DFT-HSE06 predicts that Sn₂GeSi (space group P-3m1, #164) (remark: doubtful: it includes the strain energy of another functional's geometry) has an E_f of 0.21 eV per atom. SCAN gives GaAl₃Ca₂B₄O₁₄ (space group R3, #146) (remark: doubtful: it includes the strain energy of another functional's geometry) an E_f of -3.01 eV per atom. r2SCAN+rVV10 predicts that TlOsOCl₄ (space group C2/m, #12) has an E_f of -0.98 eV per atom. BEEF-vdW gives Co2PtNi4 (space group Imm2) (remark: doubtful: it includes the strain energy of another functional's geometry) an E_f of 0.01 eV per atom. MACE-MPA-0 (machine-learned potential) gives NiCuMg₂Ge₂ (space group Ibam, #72) an E_f of -0.27 eV per atom. SCAN+rVV10 predicts that Al3In2P2Sb3 (space group Imm2) (remark: doubtful: it includes the strain energy of another functional's geometry) has an E_f of -0.29 eV per atom. DFT-PBEsol gives ZnCu₄La₅ (space group P4/mmm, #123) an E_f of -0.11 eV per atom. DFT-PBEsol gives Bi₂In₂Ba₃Sb₂ (space group Cm, #8) an E_f of -0.71 eV per atom. MACE-MPA-0+D3(BJ) (machine-learned potential) gives LiH₃SO (space group C2/m, #12) an E_f of -0.94 eV per atom. rVV10 predicts that VHfSe₃Te (space group Cm, #8) has an E_f of -0.79 eV per atom. optB88-vdW gives Nb₂PdSe₃S₃ (space group Cm, #8) (remark: doubtful: it includes the strain energy of another functional's geometry) an E_f of -0.85 eV per atom. r2SCAN+SOC gives InZnSr₄ (space group P4/mmm, #123) (remark: doubtful: it includes the strain energy of another functional's geometry) an E_f of -0.26 eV per atom. PET-OMat-S (machine-learned potential) gives Ni₂CoMo₂Si₄ (space group Imm2, #44) an E_f of -0.13 eV per atom. r2SCAN+D3(BJ) gives CaZn3Al (space group I4mm) an E_f of -0.24 eV per atom. DFT-PBEsol predicts that Al₂PtCo₂IrTi₂ (space group P-4m2, #115) has an E_f of -0.79 eV per atom. DFT-HSE06 gives In₃Ti₂Hf₃ (space group P6₃/mcm, #193) (remark: doubtful: it includes the strain energy of another functional's geometry) an E_f of -0.19 eV per atom. SevenNet-l3i5 (machine-learned potential) gives Hg2Zn3Te5 (space group Cm) an E_f of -0.35 eV per atom. MACE-MPA-0 (machine-learned potential) predicts that LaSe₂ (space group P2₁/c, #14) has an E_f of -1.77 eV per atom. r2SCAN+rVV10 gives Cu₂GeSSe₂ (space group Cmc2₁, #36) an E_f of -0.32 eV per atom. DFT-r2SCAN gives Rh₈Ru (space group I4/mmm, #139) an E_f of 0.00 eV per atom. r2SCAN+D3(BJ) gives Sc₂I₃ (space group C2/m, #12) an E_f of -1.42 eV per atom. PBEsol+D3 gives Hg4BiS2Cl5 (space group P21) (remark: doubtful: it includes the strain energy of another functional's geometry) an E_f of -0.65 eV per atom. PET-MAD-S 1.6 (machine-learned potential) predicts that GaCu₂LaGe (space group P4/nmm, #129) has an E_f of -0.57 eV per atom. DFT (LDA) predicts that Hf4NO (space group P21/c) (remark: doubtful: it includes the strain energy of another functional's geometry) has an E_f of -1.80 eV per atom. DFT-PBEsol gives CrNi5Zn4 (space group P4/mmm) an E_f of -0.20 eV per atom. optB88-vdW gives LiZrRhSn (space group F-43m) (remark: doubtful: it includes the strain energy of another functional's geometry) an E_f of -0.69 eV per atom. DFT-r2SCAN gives Hf6TiN7 (space group R-3m) an E_f of -1.88 eV per atom. SevenNet-l3i5 (machine-learned potential) gives IrMnMoSi (space group F-43m, #216) an E_f of -0.38 eV per atom. DFT-PBEsol gives In₄Cu₄La₃ (space group I-43m, #217) an E_f of -0.31 eV per atom. DFT-PBEsol gives PbCd₂Sn₂SeTe₄ (space group Cmmm, #65) an E_f of -0.30 eV per atom. DFT-PBEsol predicts that Sr2NiRu3Ge4 (space group C222) (remark: doubtful: it relaxed to a cell whose proportions differ from the given one's by over 8%) has an E_f of -0.52 eV per atom. MACE-MPA-0 (machine-learned potential) gives Mg4Zn4S3O2SeTe2 (space group Pmm2) an E_f of -1.08 eV per atom.